First-principles data

Rh3Ni3Ru2Al8 (P4/mmm) was studied in PBEsol, where its density of states within about 0.4 eV of the Fermi level equals 0.348 states/eV per atom, its shear modulus (Hill average) equals 100.1 GPa, its Young's modulus (Hill average) equals 257.4 GPa, its elastic constant C11 equals 350.8 GPa, its elastic constant C12 equals 98.97 GPa and its elastic constant C13 equals 145.7 GPa. Within SOGGA11, Cu2ZnGeSTe3 (Amm2) (remark: doubtful: it relaxed to a cell whose proportions differ from the given one's by over 8%) is found to have a density of states within about 0.4 eV of the Fermi level of 0.367 states/eV per atom.